Calculations on Ta2Ru5Co (P4/mmm) (-1.5% biaxial strain in the (100) plane) with PET-OMat-S (machine-learned potential) yield an energy relative to the unstrained cell of 6.313 meV/atom and a mean in-plane stress, positive in tension of -4.751 GPa.
Calculations on Ni$_4$La$_2$Sb$_2$CN (C2/m) (uniaxially strained by +1.5% along [010]) with PET-OMAD-S (machine-learned potential) yield an energy relative to the unstrained cell of 1.670 meV/atom and a uniaxial stress, positive in tension of 2.171 GPa.
With r2SCAN+D3(BJ), we obtain for bismuthyl fluoride (R-3m) ([1-100]–[0001] shear strain: +1.5%) an energy relative to the unstrained cell of 0.364 meV/atom and a shear stress of 0.515 GPa.
Calculations on PdTcO$_4$ (P2$_1$/c) (-1.5% (001) biaxial strain) with MACE-MPA-0 (machine-learned potential) yield an energy relative to the unstrained cell of 3.460 meV/atom and a mean in-plane stress, positive in tension of -3.277 GPa.
With PBEsol, we obtain for SrB$_2$PbO$_6$ (R-3) (+3% (0001) biaxial strain) an energy relative to the unstrained cell of 12.32 meV/atom and a mean in-plane stress, positive in tension of 5.360 GPa.
Calculations on chromous oxide (P4$_2$/mmc) (-1.6% (001) biaxial strain) with MACE-MPA-0 (machine-learned potential) (remark: doubtful: it relaxed to a cell whose proportions differ from the given one's by over 8%) yield an energy relative to the unstrained cell of 4.470 meV/atom and a mean in-plane stress, positive in tension of -3.501 GPa.
With PET-OMat-S (machine-learned potential), we obtain for Ga$_2$In$_3$As$_5$ (C2) (+2.4% (100) biaxial strain) an energy relative to the unstrained cell of 8.336 meV/atom and a mean in-plane stress, positive in tension of 1.992 GPa.
With PBEsol, we obtain for SnPb4Se5 (R-3m) (+2.4% uniaxial strain along [1-100]) an energy relative to the unstrained cell of 2.613 meV/atom and a uniaxial stress, positive in tension of 1.278 GPa.
With PET-OMAD-S (machine-learned potential), we obtain for Cd$_2$SSe (P3m1) ([11-20]–[1-100] shear strain: +1.12%) an energy relative to the unstrained cell of 0.156 meV/atom and a shear stress of 0.166 GPa.
With PBEsol, we obtain for an ultrathin sheet of GaB$_3$N$_2$P$_2$ (uniaxial ΔL/L$_0$ = -2% along the in-plane direction orthogonal to a shortest lattice vector) an energy relative to the unstrained cell of 5.112 meV/atom and a uniaxial stress, positive in tension of -4.014 N/m.
Calculations on Cd2Ge3O8 (C2/m) (-1.2% uniaxial strain along [100]) with r2SCAN yield an energy relative to the unstrained cell of 1.012 meV/atom and a uniaxial stress, positive in tension of -2.155 GPa.
Calculations on Ge2MnTe4 (R-3m) (+0.5% biaxial strain in the (0001) plane) with r2SCAN+rVV10 (remark: doubtful) yield an energy relative to the unstrained cell of 0.338 meV/atom.
With SevenNet-l3i5 (machine-learned potential), we obtain for Au$_2$U (Cmmm) (+2% (001) biaxial strain) an energy relative to the unstrained cell of 11.18 meV/atom and a mean in-plane stress, positive in tension of 4.042 GPa.
Calculations on Ga$_2$Pd$_4$Mg$_3$ (P-3m1) (+1.2% (0001) biaxial strain) with HSE06 (remark: doubtful) yield an energy relative to the unstrained cell of 3.264 meV/atom.
With PET-OMat-S (machine-learned potential), we obtain for Sn$_3$Cu$_2$Ag$_2$Pd$_5$ (Imm2) (+2.4% strain along [001], no Poisson relaxation) an energy relative to the unstrained cell of 3.711 meV/atom and a uniaxial stress, positive in tension of 2.869 GPa.
With MEAM (force field), we obtain for PtFe15 (Pm-3m) (+1% uniaxial strain along [001], other dimensions held) an energy relative to the unstrained cell of 0.943 meV/atom and a uniaxial stress, positive in tension of 2.495 GPa.
Calculations on stannite Cu2HgGeS4 (I-42m) (+2% biaxial strain in the (100) plane) with LDA yield an energy relative to the unstrained cell of 3.958 meV/atom and a mean in-plane stress, positive in tension of 1.664 GPa.
With rev-vdW-DF2, we obtain for Pt5S8Se2 (P-3m1) (+1% uniaxial strain along [1-100]) an energy relative to the unstrained cell of 0.853 meV/atom and a uniaxial stress, positive in tension of 1.483 GPa.
Calculations on NbYPb$_2$O$_6$ (C2/m) ((001) in-plane biaxial strain of +2.4%, no out-of-plane cell relaxation) with PBEsol (remark: doubtful: two programs disagree under PBEsol) yield an energy relative to the unstrained cell of 15.01 meV/atom.
With PET-OMat-S (machine-learned potential), we obtain for TlMg$_5$Ag$_4$ (P4/mmm) (+3% (001) biaxial strain) an energy relative to the unstrained cell of 7.011 meV/atom and a mean in-plane stress, positive in tension of 1.842 GPa.
Calculations on ZnCd$_3$S$_2$Te$_2$ (R3m) (-0.5% (0001) biaxial strain) with Stillinger-Weber (force field) yield an energy relative to the unstrained cell of 0.449 meV/atom and a mean in-plane stress, positive in tension of -0.517 GPa.
With MACE-MPA-0 (machine-learned potential), we obtain for Ni$_2$Ru$_3$Mo (Amm2) (uniaxially strained by +1% along [100]) an energy relative to the unstrained cell of 1.543 meV/atom and a uniaxial stress, positive in tension of 3.682 GPa.
Calculations on rorisite (CaFCl) (P4/nmm) (-2.4% (001) biaxial strain) with PET-OMAD-S (machine-learned potential) yield an energy relative to the unstrained cell of 5.098 meV/atom and a mean in-plane stress, positive in tension of -2.085 GPa.
With PET-OMat-S (machine-learned potential), we obtain for Ga$_5$InPd$_4$ (Cm) ([010]–[100] shear strain: +4.5%) an energy relative to the unstrained cell of 3.168 meV/atom and a shear stress of 1.307 GPa.
With PET-MAD-S 1.6 (machine-learned potential), we obtain for hexagonal trilithium antimonide (P6$_3$/mmc) (+3.6% (0001) biaxial strain) an energy relative to the unstrained cell of 12.94 meV/atom and a mean in-plane stress, positive in tension of 2.692 GPa.
With SevenNet-0 (machine-learned potential), we obtain for coesite (silicon(IV) oxide) (C2/c) ((100) in-plane biaxial strain of +2%, no out-of-plane cell relaxation) an energy relative to the unstrained cell of 7.153 meV/atom and a mean in-plane stress, positive in tension of 4.942 GPa.
Calculations on GaIn$_4$N$_5$ (I4/m) (uniaxially strained by -1.6% along [100]) with PBEsol yield an energy relative to the unstrained cell of 2.411 meV/atom and a uniaxial stress, positive in tension of -3.981 GPa.
With r2SCAN, we obtain for CdPbSTe (R3m) ((0001) in-plane biaxial strain of +3%, no out-of-plane cell relaxation) an energy relative to the unstrained cell of 17.47 meV/atom and a mean in-plane stress, positive in tension of 3.362 GPa.
Calculations on wurtzite BP (P63mc) (+6.75% shear strain between [1-100] and [11-20]) with PET-OMat-S (machine-learned potential) yield an energy relative to the unstrained cell of 26.42 meV/atom and a shear stress of 10.60 GPa.
Calculations on In$_4$NP$_2$As (Pm) (-1% (100) biaxial strain) with PBEsol yield an energy relative to the unstrained cell of 2.255 meV/atom and a mean in-plane stress, positive in tension of -1.496 GPa.
Calculations on Ni$_3$PdGeSi$_3$ (R3) (+2% strain along [11-20], no Poisson relaxation) with SevenNet-0 (machine-learned potential) yield an energy relative to the unstrained cell of 2.741 meV/atom and a uniaxial stress, positive in tension of 3.376 GPa.
Calculations on W$_5$Ti$_7$ (Cmmm) (-3% (001) biaxial strain) with EAM (force field) yield an energy relative to the unstrained cell of 22.11 meV/atom and a mean in-plane stress, positive in tension of -6.880 GPa.